Compound & Symmetry & Case & Method & E$_{vac}$ − E$_{CBM}$ [eV] \\
\hline
Sr$_{3}$CrN$_{3}$(0001) surface & P6$_{3}$/m, No. 176 & 5.2 Å film & DFT (r2SCAN) & 1.8 \\